We ran DD-PBE0 on HSE06 geometries on interstitial Co in wurtzite GaN in P63mc (charge +1, spin 1, about C3v symmetry, nucleus: Ga with 4 N at 1.94 to 1.96 Å, 3.81 Å from the atom with the most spin, mean of 3 alike) and found that its quadrupole coupling eQVzz/h of ⁶⁹Ga is -2.99 MHz and its net spin on the atom (in its Voronoi cell) is 0.001 electrons.